First-principles data

| Formula | Space group | Case | Theory | Result |
|---|---|---|---|---|
| wurtzite AlN | P63mc | C on N's site next to Ge on Al's site, charge +1, spin 1/2, about Cs symmetry, nucleus: Al with 4 N at 1.88 to 1.93 Å, 4.81 Å from the atom with the most spin | r2SCAN on HSE06 geometries | quadrupole coupling eQVzz/h of ²⁷Al 4.54 MHz; net spin on the atom (in its Voronoi cell) 0.005 electrons |
| alpha-aluminium oxide | - | O monovacancy adjacent to Zn on the Al site, charge 0, spin 1/2, about C1 symmetry, nucleus: Al with 5 O at 1.80 to 1.96 Å, 3.33 Å from the atom with the most spin | HSE | quadrupole coupling eQVzz/h of ²⁷Al 5.01 MHz; field-gradient asymmetry η 0.34; net spin on the atom (in its Voronoi cell) 0.105 electrons; net s spin on the atom (in its PAW sphere) 0.004 electrons; net p spin on the atom (in its PAW sphere) 0.010 electrons; net d spin on the atom (in its PAW sphere) 0.008 electrons |